First-principles data

At the DFT (PBEsol) level, tetragonal TaPdGe₂ (space group No. 129) shows an intrinsic resistivity at 300 K of 53.3 μΩ-cm.
According to SevenNet-0 (machine-learned potential), CaZnO2 (space group I41/amd) has a frequency of the lowest Γ-point optical mode (negative values denote imaginary frequencies) of -117.3 1/cm.